RbLuS2 in P63/mmc, on the lattice of RbScS2 by DD-RSH-CAM+SOC => calculated smallest direct gap 4.592 eV
Ba6SnS8 in No. 225 by DFT-r2SCAN => static dielectric constant 12.0